Formula	Space group	System	Functional	Remark	Result
Co2PtPdSi2	P4mm	-	PBEsol+SOC	-	density of states within about 0.4 eV of the Fermi level 0.852 states/eV per atom
LaRuCo2	R3m	Ba atom occupying a La lattice site (Ba_La), on 1 of 8 sublattice sites	GGA-PBEsol	-	density of states within about 0.4 eV of the Fermi level 1.070 states/eV per atom; spin polarisation near the Fermi level -29.08 %; net spin moment of the cell 18.65 μB; largest spin moment on one atom 1.158 μB
Rb2LiRhH6	P-3m1	neutral Rh vacancy, 60-atom cell	PBEsol+SOC	-	net spin moment of the cell 2.997 μB; largest spin moment on one atom 0.169 μB; largest orbital moment on one atom, in size 0.005 μB
Mg3AlB8	P6/mmm	neutral Al-on-Mg antisite (Al_Mg) (site 1 of 2), 48-site supercell	r²SCAN	-	mean outward shift of the defect site's first shell of neighbours -0.036 Å; largest shift of a host atom 0.044 Å
Pd12AgSn3	P4/mmm	Bi atom occupying a Sn lattice site (Bi_Sn) (site 1 of 2), on 1 of 6 sublattice sites	r2SCAN+SOC	doubtful: it includes the strain energy of another functional's geometry	substitution energy 1.16 eV
CsAgBr3	I4/mmm	-	r2SCAN+D3(BJ)	doubtful: it includes the strain energy of another functional's geometry	energy of formation -1.27 eV per atom
Cu2Al2S3Te	C2	Sb substituting for Te, 1 in 4	M05	-	net spin moment of the cell 1 μB
La4RuGa2	P1	neutral Ru-on-La antisite (Ru_La) (site 4 of 8), 28-atom supercell, elemental reference states	HSE	doubtful: it includes the strain energy of another functional's geometry	defect formation energy 1.23 eV
In2Al3P5	C2	(100) surface, 8.9 Å film	GGA-PBEsol	-	electron affinity 3.70 eV
LaAg2O4	C2/c	neutral Ag-on-La antisite (Ag_La), 28-atom supercell, elemental reference states	r²SCAN	doubtful: it includes the strain energy of another functional's geometry	defect formation energy 9.56 eV
CoNi2Cu (11-20) surface	R-3m	slab thickness = 6.2 Å	HSE	doubtful: the run may have ended in a false, metastable or unconverged electronic or spin state	density of states within about 0.2 eV of the Fermi level 0.214 states/eV per atom; spin polarisation near the Fermi level 8.64 %; largest spin moment on one atom 2.279 μB
Sc2Pd	Fd-3m	Mg atom occupying a Sc lattice site (Mg_Sc) (14-fold site), on 1 of 16 sublattice sites	SevenNet-0+D3(BJ) (machine-learned potential)	-	substitution energy 0.29 eV
Pb2SnSeTe2	P3m1	(11-20) surface, 4.4 Å film	HSE	-	calculated band gap 1.72 eV
V5Mo3 (1 1 0) surface	P4/mmm	slab thickness = 6.4 Å	HISS	doubtful	density of states within about 0.2 eV of the Fermi level 0.762 states/eV per atom
MoPt3	P6_3/mmc	-	r²SCAN	-	density 18.50 g/cm³; mean distance to the nearest neighbour 2.709 Å; lattice constant a 5.530 Å; lattice constant c 4.618 Å; mean distance from Pt to its 12 nearest neighbours 2.790 Å
Pb2SnSe2Te	P3m1	neutral Se-on-Te antisite (Se_Te), 24-atom supercell, elemental reference states	WC	doubtful: it includes the strain energy of another functional's geometry	defect formation energy -0.26 eV